{"compound": "Mg2CdZn3S6", "space_group": "No. 156", "system": "neutral magnesium vacancy (site 2 of 2), 36-atom cell", "method": "PBE", "average nearest-neighbor outward relaxation at the defect site [Å]": -0.035, "maximum host-atom displacement [Å]": 0.080}